Within r2SCAN meta-GGA, BaMg<sub>5</sub>Sn<sub>2</sub> in Immm, orthorhombic is found to have an electrical resistivity of a square nanowire 8 nm wide at 300 K (r2SCAN) of 110.7 uOhm cm.